DFT results

the reaction Ir(MeCp)(cod)* → Ir(cod)* + (MeCp)* on Ir(211) precovered with 7.7 O per nm², 1.82 nm² cell, cod: 1,5-cyclooctadiene / optB88-vdW//rev-vdW-DF2 (remark: the same calculation in rev-vdW-DF2 missed its lab check on clean surfaces' barriers) / TS energy vs. gas-phase reactant -2.11 eV
O-vacancy defect near the HfO$_2$(100) (orthorhombic)/SiO$_2$ (amorphous) interface, 1.8 Å into the orthorhombic HfO2 from interface 2, at a site bonded to 3 Hf, Fermi level at the VBM of orthorhombic HfO2, against O2 molecules / DFT (r2SCAN) (remark: one site in one model; not converged with the cell's size; not checked against measurements) / ΔH$_f$ (q = +2) 0.50 eV / ΔH$_f$ (q = +1) 3.66 eV / ΔH$_f$ (q = 0) 6.95 eV / ΔH$_f$ (q = -1) 11.28 eV
MgZn$_3$Se$_4$ (P-43m, #215), magnesium-site platinum (PtMg), an ordered alloy / r2SCAN with HSE06 band edges / zero-phonon line (ZPL) for electron capture at q = +1 1.69 eV / reorganisation energy λ for electron capture by a centre of charge +1 0.34 eV / mean energy of the phonons coupled to electron capture by a center of charge +1 17 meV / lower-bound Huang-Rhys factor for capture of an electron by the defect with charge +1 20.4 / classical energy barrier to non-radiative electron capture by the defect in charge state +1 1.34 eV / emission bandwidth at 300 K for electron capture by a center of charge +1 0.32 eV
Si$_2$N$_2$O, N PKA, sinoite structure, axes c < b < a, bonded to 3 Si, 200-atom cell at 0 K, kicked along [0.71 -0.33 1], 32° from pointing at a bonded neighbour, on a line that passes 0.9 Å from the Si atom 1.4 Å ahead, one trajectory after a recoil of 29.7 eV / DFT (r2SCAN) (remark: not checked against measurements) / maximum potential energy along the trajectory relative to the perfect crystal 21.98 eV
GaN(0001), with H on three in four of the top Ga atoms, recoil ejection of GaH from the surface, kick along the outward normal to the group GaH as a whole, which has 3 Ga-N bonds to the surface and whose Ga lies 1.55 Å below the highest atom, 1.05 nm² cell at 0 K / DFT (r2SCAN) / mean length of its Ga-N bonds to the surface before the kick 1.97 Å / initial Ga-H bond length within the group 1.55 Å / pre-recoil total Bader charge of the fragment 1.07 e / Bader charge on the kicked Ga atom before the kick 1.43 e / pre-recoil average Bader net charge of the nitrogen atoms bonded to it -1.59 e
Ru$_2$Al$_3$ (I4/mmm, #139), self-supporting film (orientation (101), thickness 0.36 nm), 6 atomic layers, both faces Al-terminated and cut 0.58 Å above the next Al layer, 300 K, current along [010] / PBEsol on rescaled r2SCAN geometries (remark: not checked against measurements; partly reconstructed from the ideal cut) / ballistic conductance per unit width for a Fermi level shift of -0.2 eV 3.53 G₀/nm / ballistic conductance per unit width for a Fermi level shift of -0.1 eV 3.34 G₀/nm / ballistic conductance per unit width for a Fermi level shift of +0.1 eV 2.75 G₀/nm / ballistic conductance per unit width for a Fermi level shift of +0.2 eV 2.64 G₀/nm
amorphous InGaZnO$_4$ quenched at 3 K/ps, Ga atom (bonded to 4 O; 3.11 Å from the defect) at interstitial H (charge -1; as H on metal; nearest metals In at 1.8 Å, Zn at 2.5 Å, Ga at 2.9 Å, In at 3.1 Å and Ga at 3.1 Å) / DFT (r2SCAN) (remark: not checked against measurements; a learned potential made the glass; usually not the lowest form at this charge; includes a lasting rearrangement of the glass; without the cell's charged background, about 0.2 eV higher per unit of positive charge; with the core hole its sign may differ) / initial-state contribution to the Ga 1s binding energy shift from the average over Ga atoms in the defect-free film -0.34 eV / Ga 1s binding energy shift in the initial-state approximation, relative to the same atom without the defect -0.24 eV
NbB2 (P6/mmm), interstitial Ag / optB86b-vdW on r2SCAN geometries (remark: not checked against measurements; it pushes an atom of B off its site) / solution energy of Ag relative to bulk Ag 9.25 eV